First-principles data

1. TiSi2O6(100) surface (C2/c), 2 O termination above Si, from the bulk band edges: HSE06 EA 4.1 eV
2. GaCu2BSe4(102) surface (I-4), Se termination above Cu2GaBSe2, from the bulk band edges: r2SCAN EA 3.8 eV
3. CuHo3SiS7(11-20) surface (P63), Ho (out of HoS) termination above Ho, S (out of HoS) and S, from the bulk band edges: HSE06 (remark: 4f levels left out) EA 2.0 eV
4. Cu3Ga2(SeO3)6 (P21/c), (010) surface, ending in Cu (out of CuGa2) over 3 O (out of 4 O), SeO, Cu, SeO (out of Se2O), 2 O, half a plane of O and Se2O, from the bulk band edges: r2SCAN EA 5.3 eV
5. TaMg2N3(110) surface (Cmc21), N termination above MgTaN, from the bulk band edges: r2SCAN EA 1.1 eV
6. EuCsBr3(100) surface (Pnma), 2 Br termination above Cs, from the bulk band edges: HSE06 EA 2.2 eV
7. zircon-type VScO4(110) surface, 2 O termination above ScV, from the bulk band edges: HSE06 EA 4.8 eV
8. LiK3P2O7(110) surface (C2221), O termination above Li and O, from the bulk band edges: HSE06 EA 0.0 eV
9. AgLaBaSe3(130) surface (Cmcm), Ag termination above BaSe, from the bulk band edges: HSE06 EA 2.5 eV
10. La3Au3Bi4 (I-43d), (100) surface, ending in half a plane of La2Au2 over 2 Bi, from the bulk band edges: r2SCAN+rVV10 EA 3.5 eV
11. ordered Hf0.5Ti0.5O2(100) surface (I41md), O termination above HfTiO2, from the bulk band edges: r2SCAN EA 4.7 eV
12. Sn2ZnCdAs4(101) surface (I-4), a half-occupied layer of As termination above Zn, As and Sn, from the bulk band edges: r2SCAN+rVV10 EA 4.6 eV